Simulation summary

formula & functional & result \\
\hline
gas-phase oxidative addition Mo(EtCp)2 + H2 → MoH2(EtCp)2 & ωB97X-D3(BJ) & d(H–H) of the cleaved bond in the product 2.04 Å; MBO(H···H) in the product, broken bond 0.00; newly formed Mo–H bond distance in the product 1.67 Å; Hirshfeld atomic charge q(Mo) in the product 0.35 e \\
protolytic elimination of HF from PtH3F3 + H2 to form PtH4F2 in the gas phase & ωB97X-D3(BJ) & length of the reacting H–H bond in the second reactant 0.76 Å; MBO(H–H) for the reacting bond in the second reactant 1.00 \\